Computed values

| Formula | Symmetry | Theory | Lowest optical phonon at the zone centre (negative if imaginary) [cm⁻¹] |
|---|---|---|---|
| Ba₂O₅Ti₂ | Pmmm | MACE-MPA-0 (machine-learned potential) | -126.6 |
| GaPt₂S₃ | Cm | MACE-MPA-0 (machine-learned potential) | 48.87 |
| TiCuAg | P6/mmm | EAM (force field) | -49.62 |
| S | P3₂21 | DFT-PBEsol | 111.7 |